First-principles data

The (0001) surface of MnNb3S6 (P6322) was studied in RPBE (remark: on (0001), next to Mn), where its barrier to splitting adsorbed CO2 in RPBE equals 1.51 eV, its barrier to splitting gaseous CO2 in RPBE equals 1.307 eV, its energy of CO2's fragments side by side in RPBE equals 1.01 eV and its transition-state energy for splitting CO2 in RPBE equals 1.31 eV.
Within DFT-HSE06, PbGeS2 (Pmn21) is found to have a calculated least direct gap of 1.42 eV and a calculated band gap with spin-orbit coupling of 1.13 eV.
Within DFT-r2SCAN, brannerite-type MnV2O6 (C2/m) is found to have a formation energy of -2.46 eV per atom. As measured, it has a formation enthalpy of -2.303 eV/atom (powder, 298.15 K, from the elements, solution calorimetry).
Within DFT-r2SCAN, the Y8RhPd8Bi7(111) surface (F-43m) is found to have a surface energy of 1.23 J/m².
Within DFT-r2SCAN, Na5Y4Si4O16F (I-4) is found to have a formation energy of -3.20 eV per atom.
Within r2SCAN+rVV10, the (30-31) surface of Nd3Dy (P63/mmc) is found to have a surface energy of 1.05 J/m².
BaThPd2P2 (P-3m1) was studied in DFT-r2SCAN, where its volume equals 22.2 Å³ per atom.
Within DFT-r2SCAN, Ir in dilute solid solution in C40 tantalum disilicide (P6422) is found to have a heat of solution of Ir on Si's site of 0.76 eV, a heat of solution of Ir on Si's site at saturation of 2.24 eV and a change of volume by one atom of Ir on Si's site of 4.9 Å³.
Within DFT-r2SCAN, RbPbPS4 (P212121) is found to have a density of 3.87 g/cm³, an energy above competing phases of -29 meV/atom and a cohesive energy of 3.51 eV/atom. Experimentally, RbPbPS4 (phase not stated) has a density of 4.053 g/cm³ (153 K, X-ray density, below the 182-184 K transition).
Within DFT-r2SCAN, ZnSiAsP (I212121) is found to have a volume of 20.1 Å³ per atom.
Within RPBE, the (110) surface of KAlTe2 (I4/mcm) (remark: on (110), nearest to Al and Te) is found to have a barrier to splitting gaseous H2 in RPBE of 1.189 eV and a transition-state energy for splitting H2 in RPBE of 1.19 eV.
LaNbN2 (R-3m) was studied in DFT-r2SCAN, where its calculated band gap equals 0.00 eV.
Within r2SCAN+rVV10, AgTa2Te4 (Pm) is found to have a density of 9.06 g/cm³, an energy above competing phases of 24 meV/atom, a cohesive energy of 4.61 eV/atom and a states at Fermi level of 0.39 per eV per atom.
Within DFT-r2SCAN, Rb2NaYCl6 (Fm-3m) is found to have an electronic permittivity by r2SCAN of 2.54.
Within r2SCAN+rVV10, the Dy3S2Cl5(010) surface (Pnma) is found to have a surface energy of 0.33 J/m².
Within DFT-r2SCAN, KZn4P3 (P4/mmm) is found to have a density of 4.09 g/cm³, an energy above competing phases of 11 meV/atom and a cohesive energy of 2.51 eV/atom.